compound & symmetry & functional & remark & formation enthalpy [eV per atom] \\
\hline
Nb$_2$AgTe$_4$ & P3m1, trigonal & LAK & doubtful: it includes the strain energy of another functional's geometry & -0.33 \\